Formula	Theory	Remark	Result
Ag(001) on top of BaO(110)	r²SCAN+rVV10	this method failed a lab check: a work of adhesion's change between two substrates	interface separation energy 0.920 J m-2; work of adhesion (capped at twice the metal surface energy) 0.924 J m-2; Young contact angle θ$_Y$ 107 °
tetragonal Ga$_2$AsP(112) [zincblende (110)]/cubic K$_2$Se(110) interface	r²SCAN+rVV10	-	work of separation per unit area 0.624 J m-2; closest atomic contact across the interface 2.48 Å; interface dipole Δ 2.45 eV
orthorhombic AlGaN$_2$(100) [wurtzite (11-20)]/cubic ZnS(110) interface	r²SCAN+rVV10	-	work of separation per unit area 0.896 J m-2; closest atomic contact across the interface 2.00 Å; interface dipole Δ -0.170 eV
Chevrel-phase Mo$_3$Te$_4$(10$\bar{1}$1)/rock-salt NdSb(100) interface	r²SCAN+rVV10	-	work of separation per unit area 0.682 J m-2; closest atomic contact across the interface 3.13 Å; contact potential difference Φ(Mo$_3$Te$_4$) − Φ(NdSb) 1.10 eV
fcc Pt(111)/orthorhombic Ni$_2$Ge(001) interface, fit 4	r²SCAN+rVV10	-	work of separation per unit area 4.10 J m-2; closest atomic contact across the interface 2.41 Å; contact potential difference Φ(Pt) − Φ(Ni$_2$Ge) 0.967 eV
trigonal Sm$_2$O$_2$S(0001)/cubic GaAs(111)A interface, fit 2	r²SCAN+rVV10	-	work of separation per unit area 1.42 J m-2; closest atomic contact across the interface 1.99 Å; interface dipole Δ -1.11 eV
Fm-3m Ag(100) on R-3 Ba2BiSbO6(11-20)	r²SCAN+rVV10	this method failed a lab check: work of separation	work of separation per unit area 0.837 J m-2
fcc Cu(111)/rhombohedral ZnGeO$_3$(0001) interface	r²SCAN+rVV10	this method failed a lab check: work of separation	work of separation per unit area 1.07 J m-2